Simulation summary

clean W(100), one impact of a neutral 8 eV He atom, incidence: normal, impact parameters: 0.46 Å (first-layer W) and 1.80 Å (W, 1.5 Å deep), slab temperature: 0 K, depth origin: topmost host atom, positive downward by r²SCAN molecular dynamics (remark: one trajectory, not a mean) -> kinetic energy (KE) of the bombarding particle after 0.7 fs 7.97 eV, kinetic energy (KE) of the bombarding particle after 4 fs 7.90 eV, kinetic energy (KE) of the bombarding particle after 7.3 fs 7.76 eV, kinetic energy (KE) of the bombarding particle after 10.7 fs 6.55 eV, kinetic energy (KE) of the bombarding particle after 13.7 fs 0.82 eV, kinetic energy (KE) of the bombarding particle after 16.4 fs 4.80 eV
amorphous multicomponent oxide with In, Ga and Zn cations in a mole ratio of 5:1:6, O atom (bonded to 2 In and 2 Zn; 3.70 Å from the defect) at interstitial H (charge +1; as a hydroxyl; nearest metals In at 2.6 Å, In at 2.6 Å, In at 2.7 Å, In at 2.8 Å and Zn at 3.5 Å) by r2SCAN (remark: such values missed their lab check; a learned potential made the glass; includes a lasting rearrangement of the glass) -> ¹⁷O quadrupolar coupling constant C_Q -1.78 MHz, EFG tensor asymmetry 0.27
a-InGaZnO4 obtained at a quenching rate of 3 K ps⁻¹, O atom (bonded to 2 In and 2 Zn; 2.51 Å from the defect) at an O vacancy (charge 0; the missing O was bonded to 2 In and 1 Zn; nearest metals In at 1.8 Å, In at 1.9 Å, Zn at 2.0 Å, Ga at 3.0 Å and Zn at 3.4 Å) by LAK on r²SCAN geometries (remark: such values missed their lab check; a learned potential made the glass) -> ¹⁷O quadrupolar coupling constant C_Q -4.31 MHz
F-for-O substitution in amorphous Ga-Zn oxide with 5 Ga to every 1 Zn, charge -1, as a fluoride ion, with two electrons trapped near it, with F bonded to Ga at 1.83 Å, Ga at 2.14 Å by r2SCAN (remark: a learned potential made the glass) -> harmonic wavenumber of the highest localised defect vibration (host immobilised) 514 cm-1, Bader charge of that F -0.79 e
gas-phase dissociative electron attachment e⁻ + HfMeF → HfMe + F⁻ by PBE0-D3(BJ)//ωB97X-D3(BJ) (remark: not checked against measurements; the spin-orbit correction may lower a closed shell slightly too much) -> thermodynamic threshold energy at 0 K 3.46 eV
aqueous [Ag(C2H7NO)(H2O)]⁺, distorted T-shaped, singlet, ligand bound by 1 alcohol OH and 1 amine N, protonated at coordinated alcohol O; ligand, in any protonation state: ethanolamine by ωB97M-V/SMD//B3LYP-D4 with no outer waters -> WBI of the Ag–N bond to the ligand's amino group 0.28, Wiberg bond order from Ag to the ligand's alcohol OH 0.04, Wiberg bond index (WBI) of the Ag–water bond 0.17
the aqueous oxidation of the Si-Si bond of Si(OH)F-Si on an edge of a ten-atom cage cut from silicon and capped with H, as on a (100) face (a cluster model of silicon) by HO2⁻, 3 further explicit waters, etchant at 1 mol/L, multistep oxidation by LC-ωPBE-D3(BJ)/SMD//B3LYP-D4 (remark: this method missed its lab check; no saddle was found, so a constrained structure stands in for it) -> Gibbs free energy change at 25 °C from the separated reactants to transition state 1 (Si-O bond-forming step) 19.0 kJ/mol
polar orthorhombic (Pca21) HfO2 with Si on 6.25% of the cation sites, (111) film at 0% biaxial strain, one quasi-random Hf30Si2O64 cell, single domain, axis 1 the long one and 3 along the polarization as counted from fluorite by r²SCAN+rVV10 (remark: not checked against measurements) -> d33,f along the film normal -2.74 pm/V
gaseous HNCO, name: isocyanic acid by ωB97M-V//ωB97X-D3(BJ) (remark: the ion is at best metastable) -> carbon 2p content of the orbital containing the added electron in the relaxed negative ion 28 %, oxygen 2p content of the orbital containing the added electron in the relaxed negative ion 21 %, nitrogen 2p content of the orbital containing the added electron in the relaxed negative ion 16 %, carbon 2s content of the orbital containing the added electron in the relaxed negative ion 15 %, residual weight of the relaxed anion's extra-electron orbital after projecting out the occupied free-atom shells 20 %, rms radius of the added electron's orbital at the anion equilibrium geometry 1.8 angstrom
amorphous In-Ga oxide (In:Ga = 3:1), O atom (bonded to 4 In; 2.99 Å from the defect) at an O vacancy holding two H (charge +2; as one H on metal and a hydroxyl; the missing O was bonded to 2 In and 2 Ga; nearest metals Ga at 2.0 Å, In at 2.2 Å, Ga at 2.2 Å, In at 2.7 Å and Ga at 3.4 Å) by r2SCAN (remark: not checked against measurements; a learned potential made the glass; without the cell's charged background, about 0.2 eV higher per unit of positive charge; with the core hole its sign may differ) -> O 1s binding energy shift in the initial-state approximation, relative to the O mean in the pristine film 0.18 eV, initial-state contribution to the O 1s binding energy shift, referenced to the same atom with no defect present 0.07 eV
amorphous multicomponent oxide with In, Ga and Zn cations in a mole ratio of 2:1:3, O atom (bonded to 1 Ga and 2 Zn; 2.95 Å from the defect) at an O vacancy holding two H (charge 0; as two H on metals; the missing O was bonded to 1 In, 1 Ga and 2 Zn; nearest metals Ga at 1.9 Å, Zn at 2.1 Å, Zn at 2.1 Å, In at 2.4 Å and Zn at 3.3 Å) by LAK on r²SCAN geometries (remark: such values missed their lab check; a learned potential made the glass) -> ¹⁷O quadrupolar coupling constant C_Q -3.42 MHz
nickel monosilicide (NiSi) (space group No. 62), O atoms randomly occupying interstitial sites, c = 3.1/100 per lattice site by r²SCAN on PBEsol geometries (remark: a cell changed shape, which a film might not allow) -> approximate percentage of the projected density of states at E_F on Ni atoms 81 %, approximate percentage of the projected density of states at E_F on Si atoms 18 %, approximate percentage of the projected density of states at E_F on O atoms 1 %
ZrO2(-111) (monoclinic, hydroxylated, bridging OH at 4.5 nm⁻²), C atom (in C9H17N2O3Zr; bonded to H, O and 2 C; one of 2 alike) of the adsorbed product of the step O-Zr(C5H5)(NMe2)2* + O3 → O-Zr(NMe2)2(C5H5O3)* (earlier: ZrCp(NMe2)3 binds at O-H and loses NMe2 as HNMe2), areal coverage of 0.75 per square nanometer by r²SCAN ΔSCF on r²SCAN+rVV10 geometries (remark: its lab check passed, but had no case like this; the product may have lower forms) -> BE(C 1s) relative to E_vac of the surface prior to adsorption (single-line experimental calibration) 291.05 eV
free-standing (110) film of 7 cation layers cut from zinc blende (F-43m) ZnO, Miller indices referred to a 4.5 × 4.5 × 4.5 Å cell, clean surface by r²SCAN+rVV10 (remark: this method missed its lab check) -> interlayer relaxation between cation layers 1 and 2 relative to the bulk (numbered from the surface, averaged over both faces) -17.2 %, interlayer relaxation between cation layers 2 and 3 relative to the bulk (numbered from the surface, averaged over both faces) 4.1 %, interlayer relaxation between cation layers 3 and 4 relative to the bulk (numbered from the surface, averaged over both faces) -1.1 %
MoO2Cl2* → MoO2Cl* + Cl* on Mo(110) by optB88-vdW//rev-vdW-DF2 (remark: the same calculation in rev-vdW-DF2 missed its lab check; it probably has a faster way to split) -> activation energy (E_a) relative to the adsorbed reactant state 0.47 eV, TS energy vs. gas-phase reactant -4.47 eV
Ti2InN (space group P63/mmc), r2SCAN structure by LAK + Boltzmann transport with a constant mean free path (remark: the same calculation in r2SCAN missed its lab check) -> normal Hall coefficient at 295 K (low field along a, negative for n-type conduction) -2.03 ×10⁻¹⁰ m³/C, ordinary weak-field Hall coefficient at 295 K with the field along the c axis (negative for electron-like carriers) -3.58 ×10⁻¹⁰ m³/C, direction-averaged ordinary low-field Hall coefficient R_H at 295 K (negative for electrons) -2.55 ×10⁻¹⁰ m³/C